First-principles data

When WV3S2Se6 in P3m1 is calculated with rev-vdW-DF2, the magnetic moment is 0.20 μB per atom.
We ran LDA on Mg6 Mn1 O8 in Fm-3m, #225 (under uniaxial strain of +0.5% in the [001] direction) and found that its magnetic moment is 0.20 μB per atom.